DFT results

Task: estimate the DFT (PBEsol) result for Hf2Si (dihafnium silicide) in I4/mcm, #140 (-1.5% [100] uniaxial strain).
Answer: DOS near EF (about ±0.2 eV) 0.416 states/eV per atom, strain energy per atom 2.988 meV per atom and longitudinal stress in uniaxial tension (+) or compression (−) -3.445 GPa

Task: estimate the DFT (r2SCAN) result for CdMg4S3Te2 in Imm2, #44.
Answer: ΔEf -1.23 eV atom⁻¹

Q: What does DFT (r2SCAN) give for Au4Cu in I4/mmm, #139?
A: The volume is 16.4 Å^3/atom.

Task: estimate the DFT (r2SCAN) result for Au4Ba3In2 in C2/m, #12.
Answer: volume 29.5 Å^3/atom

Q: What does DFT (r2SCAN) give for BeCd5S3Te3 in Cm, #8 (-3.6% equibiaxial strain in (001))?
A: The volume is 26.8 Å^3/atom.

Q: What does optB88-vdW give for PtS4Zr in P2/m, #10 (-1% [001] uniaxial strain)?
A: The reciprocal of the direction-averaged inverse hole effective mass is 0.632 mₑ.

Q: What does DFT (r2SCAN) give for RhNi7 in Fm-3m (-1.6% biaxial strain in the (001) plane)?
A: The DOS near EF (about ±0.2 eV) is 1.193 states/eV per atom, the spin polarization near the Fermi level is -74.15 %, the largest on-site spin moment is 0.876 μB, the orbital moment of the most magnetic element is 0.052 μB, the strain energy per atom is 5.520 meV per atom and the direction-averaged in-plane stress σip (positive for tension) is -5.250 GPa.

Task: estimate the DFT (PBEsol) result for AsPPb2Rb2 in P3m1, #156.
Answer: volume 33.5 Å^3/atom